Q: What does DFT (PBEsol) give for a Mg(V) center in Cu3Au-type VIr₃ (12.5% Mg doping)?
A: The density of states within about 0.4 eV of the Fermi level is 0.629 states/eV per atom.

Q: What does r2SCAN meta-GGA give for a Sn₂NiF₆(10-10) slab in P-3 (20.3 Å thick)?
A: The ionization potential is 6.36 eV.

Task: estimate the r2SCAN meta-GGA result for N substituting for B in Mn2AlB2 MAB phase in Cmmm (1 in 10).
Answer: lattice constant a 2.894 Å, lattice constant b 11.21 Å, lattice constant c 3.068 Å, mean distance from the doped site to its 2 nearest neighbours 1.493 Å and change in volume per atom 11.68 %

Task: estimate the r2SCAN meta-GGA result for Mg2NiSO3 in Amm2.
Answer: mean distance from S to its 4 nearest neighbours 2.372 Å

Task: estimate the DFT-LDA result for a neutral Mg-on-Sc antisite in SrMg2ScAu4 in R-3m (32-atom cell, from the pure elements) (remark: doubtful: it includes the strain energy of another functional's geometry).
Answer: formation energy 0.71 eV

Q: What does r2SCAN meta-GGA give for ordered CdS₀.₄Se₀.₆ in Cm?
A: The mean distance from Cd to its 4 nearest neighbours is 2.614 Å.

Q: What does HSE06 hybrid DFT give for a W₂MoGe₃Si₃(1 1 0) slab in I4mm (4.6 Å thick)?
A: The density of states within about 0.2 eV of the Fermi level is 0.515 states/eV per atom.

Q: What does r2SCAN meta-GGA give for In₂GaBAs₄ in Pmm2?
A: The lattice constant a is 3.967 Å, the lattice constant b is 7.954 Å and the lattice constant c is 5.807 Å.

Q: What does DFT-LDA give for a (11-20)-cut slab of MgHfAs₂ (thickness: approx. 8 Å, indexing: ordered cell, substitution: P for outermost As)?
A: The work function is 4.43 eV.

Task: estimate the rVV10 result for a Te(P) center in HgAsP in P3m1 (1 of 9 replaced).
Answer: density of states within about 0.4 eV of the Fermi level 0.235 states/eV per atom

Task: estimate the SG4 result for the (010) surface of Ge5S2Se2Te in Cm (5.9 Å film) (remark: doubtful: it includes the strain energy of another functional's geometry).
Answer: surface energy 0.40 J/m2

Q: What does HSE06+SOC give for an Au(Ga) center (site 1 of 3) in Ga₇Te₁₀ in R32 (1 of 14 replaced) (remark: doubtful)?
A: The net spin moment of the cell is 0.000 μB.

Q: What does HISS give for EuI₂ in Pnma?
A: The largest spin moment on one atom is 6.984 μB.

Q: What does DFT (PBEsol) give for a BaS₃(1 0 0) slab in Aea2 (13.7 Å thick)?
A: The ionization potential is 4.32 eV.

Q: What does DFT (PBEsol) give for a neutral Pd-on-Zr antisite in ZrPd3 in Pm-3m (32-atom cell, Pd-rich)?
A: The formation energy is -1.09 eV.

Task: estimate the r2SCAN meta-GGA result for a MgHf₃N(1 1 0) slab in Cmcm (12.5 Å thick).
Answer: density of states within about 0.2 eV of the Fermi level 0.767 states/eV per atom

Task: estimate the PET-MAD-S 1.6 (machine-learned potential) result for Ta2OsRu in C2.
Answer: energy of mixing from TaRu and TaOs in the Imma structure -6.544 meV/atom

Q: What does HSEsol give for an ordered Cd₀.₂Hg₀.₈Se₀.₆Te₀.₄(1 0 0) slab in Imm2 (8.9 Å thick)?
A: The calculated smallest direct gap is 1.219 eV.

Task: estimate the PBEsol+DMFT result for a Ga(B) center in MgRh₃B in Pm-3m (25% Ga doping).
Answer: largest lasting moment of a d shell in the paramagnet 0.110 μB and largest instantaneous moment of a d shell 1.216 μB

Q: What does BEEF-vdW give for a BaGaAlTe₄(1 0 0) slab in P4/nbm (8.4 Å thick)?
A: The surface energy is 0.24 J/m2.

Q: What does r2SCAN+rVV10 give for a neutral Zn vacancy in Pd2NiZn in Fm-3m (32-atom cell, from the pure elements) (remark: doubtful: the run may have ended in a false, metastable or unconverged electronic or spin state)?
A: The formation energy is 2.25 eV.

Task: estimate the r2SCAN+rVV10 result for a Tl₂HgSe₂(0 1 0) slab in Pbam (11.4 Å thick).
Answer: electron affinity 4.32 eV

Q: What does HSE06 hybrid DFT give for HgZn5Se3Te3 in P3m1?
A: The lattice constant a is 4.240 Å and the lattice constant c is 20.87 Å.

Q: What does BEEF-vdW give for a Ge(Sn) center in BaAu₂Sn in P6₃/mmc (1 of 8 replaced) (remark: doubtful: it includes the strain energy of another functional's geometry)?
A: The substitution energy is 0.44 eV.

Q: What does r2SCAN meta-GGA give for a W₃Cr₂(1 0 1) slab in P4/mmm (11.9 Å thick)?
A: The surface energy is 3.53 J/m2.

Q: What does DFT (PBEsol) give for the (100) surface of YSc2N3 in P4/nmm (9.8 Å film)?
A: The surface energy is 2.37 J/m2.

Task: estimate the SevenNet-l3i5 (machine-learned potential) result for a Si(Bi) center in LaYBi₂ in R-3m (1 of 14 replaced).
Answer: substitution energy 0.57 eV

Q: What does HSE06 hybrid DFT give for a neutral Liᵢ center in LiInP₂O₇ in P2₁ (44-atom supercell)?
A: The calculated widest gap near the Fermi level is 3.830 eV, the calculated gap between filled and empty levels is 1.411 eV and the net spin moment of the cell is 1 μB.

Task: estimate the r2SCAN meta-GGA result for a Ge(Pb) center (site 3 of 3) in Pb₃Sn₂S₄Se in C2 (1 of 15 replaced).
Answer: lattice constant a 7.320 Å, lattice constant b 21.29 Å, lattice constant c 4.242 Å, mean distance from the doped site to its 6 nearest neighbours 2.912 Å and change in volume per atom 1.665 %

Q: What does DFT-LDA give for Tl₅BiTe₄ in C2/m?
A: The calculated band gap is 0.26 eV.

Q: What does DFT-LDA give for a Co(Ni) center (site 1 of 2) in Ni₆AgIn₄Bi in Imm2 (1 of 18 replaced)?
A: The density of states within about 0.4 eV of the Fermi level is 0.615 states/eV per atom.

Task: estimate the MS1 result for Pd2MgAl in P4/mmm.
Answer: density of states within about 0.4 eV of the Fermi level 0.360 states/eV per atom